HfSi6 (Cmmm, orthorhombic) was studied in r2SCAN, where its ΔEf equals 0.11 eV atom⁻¹.
Within r2SCAN, La2Cr2B3 (P-3m1, trigonal) is found to have a ΔEf of -0.03 eV atom⁻¹.